We ran HSE06-D3(BJ)//r²SCAN+rVV10 on the reaction Zr(OCH3)* + F* + Si(CH3)3(OCH3)(g) → Zr(OCH3)2* + SiF(CH3)3(g) at a top Zr atom (originally bonded to already come out onto the surface, 6.4 Å from its site, and has 6 F) on fluorinated monoclinic ZrO₂(-111) surface at a F coverage of 18.0 nm⁻² (in a rebuilt form of the surface, 1.33 nm² cell) (remark: not checked against measurements; includes a rearrangement of the surface; the surface has many rebuilt forms, and lower ones may exist; the surface is metastable, as it has a lower form) and found that its ΔE_uptake of the ligand is -0.56 eV.
We ran ωB97M-V//r²SCAN+rVV10 on the reaction HfBr3* + F* + SiBr4(g) → HfBr4* + SiFBr3(g) at a top Hf atom (originally bonded to 5 F and 1 O) on F-covered amorphous HfO₂ (6.7 F atoms/nm²) (1.19 nm² cell) (remark: not checked against measurements; a state may be metastable; one patch of a glass that a learned potential made; the surface is metastable, as it has a lower form) and found that its ΔE_uptake of the ligand is -0.33 eV.